Simulation summary

Formula, Symmetry, Case, Functional, Remark, Result
(100)-oriented tetragonal Fe-Pt-Ni compound FePtNi2 surface, I4/mmm, slab thickness = 7.3 Å, DFT-r2SCAN, -, mean density of states in a window of roughly ±0.2 eV centred on EF 0.886 states/eV per atom; spin polarization around the Fermi energy -63.41 %; largest atomic spin magnetic moment 3.307 Bohr magnetons
tetragonal La3GaO (lanthanum gallium oxide), P4/mmm, -, OFR2, -, mean density of states in a window of roughly ±0.2 eV centred on EF 0.951 states/eV per atom
(100)-oriented orthorhombic AlCu2TeSe2 surface, Cmc21, slab thickness = 11.8 Å, HISS, -, mean density of states in a window of roughly ±0.2 eV centred on EF 0.453 states/eV per atom
(010)-oriented monoclinic La-Pd-In compound La2PdIn2 surface, C2/m, slab thickness = 8.0 Å, DFT-r2SCAN, -, mean density of states in a window of roughly ±0.2 eV centred on EF 0.752 states/eV per atom
(110)-oriented tetragonal Mn-Fe-Co-Ni compound MnFe2CoNi2 surface, P4/mmm, slab thickness = 3.4 Å, DFT-PBEsol, -, mean density of states in a window of roughly ±0.2 eV centred on EF 1.136 states/eV per atom; spin polarization around the Fermi energy -47.52 %
Be2Zr, P6/mmm, "(10-11) surface, 9.2 Å film", HISS, -, mean density of states in a window of roughly ±0.2 eV centred on EF 0.443 states/eV per atom
(101)-oriented tetragonal Sr-Mg-Zn compound SrMgZn surface, P4/nmm, slab thickness = 7.9 Å, DFT-PBEsol, -, mean density of states in a window of roughly ±0.2 eV centred on EF 0.841 states/eV per atom
La3NiIn3Ge2, P-62m, "(10-10) surface, 19.4 Å film", DFT-r2SCAN, -, mean density of states in a window of roughly ±0.2 eV centred on EF 0.508 states/eV per atom
Hf-Ag-Zn compound HfAgZn, -, "(10-10) surface slab, ~13 Å thick, indexed on the ordered crystal's axes", DFT-HSE06, -, mean density of states in a window of roughly ±0.2 eV centred on EF 0.626 states/eV per atom
MgLaIrGe2, I-4m2, "(100) surface, 8.3 Å film", DFT-HSE06, -, mean density of states in a window of roughly ±0.2 eV centred on EF 0.489 states/eV per atom
(10-10)-oriented trigonal Zr-Ni-Zn compound ZrNi3Zn2 surface, P-3m1, slab thickness = 7.2 Å, AM05, -, mean density of states in a window of roughly ±0.2 eV centred on EF 0.589 states/eV per atom
Co4Ni5, I4/mmm, "(001) surface, 6.9 Å film", DFT-r2SCAN, -, mean density of states in a window of roughly ±0.2 eV centred on EF 0.994 states/eV per atom; spin polarization around the Fermi energy -71.99 %; largest atomic spin magnetic moment 2.096 Bohr magnetons
Ni5Si, P-62m, "(10-10) surface, 7.3 Å film", DFT-HSE06, -, mean density of states in a window of roughly ±0.2 eV centred on EF 0.584 states/eV per atom
FeAs, -, "(001) film, about 9 Å thick", DFT-r2SCAN, not the ground state, mean density of states in a window of roughly ±0.2 eV centred on EF 0.579 states/eV per atom; spin polarization around the Fermi energy -23.69 %; largest atomic spin magnetic moment 2.487 Bohr magnetons
MgScGa, P63/mmc, "(10-10) surface, 16.4 Å film", DFT-r2SCAN, -, mean density of states in a window of roughly ±0.2 eV centred on EF 0.640 states/eV per atom
monoclinic Sr5Si4 (strontium silicide), C2/m, "(010) surface plane, slab thickness = 9.6 Å", r2SCAN+D3(BJ)-ATM, -, mean density of states in a window of roughly ±0.2 eV centred on EF 0.492 states/eV per atom
La2Ni2Ga, C2/c, "(100) surface, 13.6 Å film", DFT-PBEsol, -, mean density of states in a window of roughly ±0.2 eV centred on EF 0.759 states/eV per atom
(110)-oriented tetragonal Ti-W-Cu compound Ti2WCu surface, P4/mmm, slab thickness = 8.9 Å, DFT-PBEsol, -, mean density of states in a window of roughly ±0.2 eV centred on EF 1.055 states/eV per atom
(001)-oriented tetragonal Zr-Cu compound Zr8Cu surface, I4/mmm, slab thickness = 8.4 Å, DFT-HSE06, -, mean density of states in a window of roughly ±0.2 eV centred on EF 0.629 states/eV per atom
rhombohedral CaC6 (calcium carbide), R-3m, "(10-10) surface plane, slab thickness = 5.0 Å", DFT-PBEsol, doubtful, mean density of states in a window of roughly ±0.2 eV centred on EF 0.275 states/eV per atom
(100)-oriented tetragonal Sr-Au-Bi compound SrAuBi2 surface, P4/nmm, slab thickness = 7.1 Å, DFT-r2SCAN, -, mean density of states in a window of roughly ±0.2 eV centred on EF 0.706 states/eV per atom
(111)-oriented L12 InPt3 surface, Pm-3m, slab thickness = 4.6 Å, DFT-r2SCAN, doubtful, mean density of states in a window of roughly ±0.2 eV centred on EF 0.969 states/eV per atom
orthorhombic Ba-Pt-In compound BaPtIn2, Cmcm, -, MVS, -, mean density of states in a window of roughly ±0.2 eV centred on EF 0.436 states/eV per atom
(0001)-oriented hexagonal Mg-Ga compound Mg2Ga surface, P63/mmc, slab thickness = 14.4 Å, v2-sregTM, -, mean density of states in a window of roughly ±0.2 eV centred on EF 0.390 states/eV per atom
(11-20)-oriented trigonal Pd-Ni-Au-In compound PdNiAuIn2 surface, P3m1, slab thickness = 8.8 Å, BEEF-vdW, -, mean density of states in a window of roughly ±0.2 eV centred on EF 0.473 states/eV per atom
orthorhombic YIr2B2 (yttrium iridium boride), Fddd, "(010) surface plane, slab thickness = 4.6 Å", DFT-r2SCAN, -, mean density of states in a window of roughly ±0.2 eV centred on EF 0.624 states/eV per atom
Mg-Hf-Ni compound MgHf2Ni2, -, "(100) surface slab, film thickness ~7 Å, plane indexed on the ordered lattice, Zr replacing the outermost Hf atoms", DFT-PBEsol, -, mean density of states in a window of roughly ±0.2 eV centred on EF 0.897 states/eV per atom
monoclinic Zr2S3 (zirconium sulfide), C2/m, "(010) surface plane, slab thickness = 10.7 Å", DFT-r2SCAN, -, mean density of states in a window of roughly ±0.2 eV centred on EF 0.462 states/eV per atom
(100)-oriented monoclinic SnSeTe surface, C2/m, slab thickness = 17.5 Å, DFT-PBEsol, -, mean density of states in a window of roughly ±0.2 eV centred on EF 0.391 states/eV per atom
tetragonal BaCaSb (barium calcium antimonide), P4/nmm, -, r2SCAN+SOC, -, mean density of states in a window of roughly ±0.2 eV centred on EF 1.536 states/eV per atom
tetragonal Pt-Zn-Al compound Pt4ZnAl3, I4/mmm, -, r2SCAN+SOC, -, mean density of states in a window of roughly ±0.2 eV centred on EF 0.344 states/eV per atom
(101)-oriented tetragonal BiTeS2O surface, P4/nmm, slab thickness = 11.3 Å, DFT-PBEsol, doubtful, mean density of states in a window of roughly ±0.2 eV centred on EF 0.206 states/eV per atom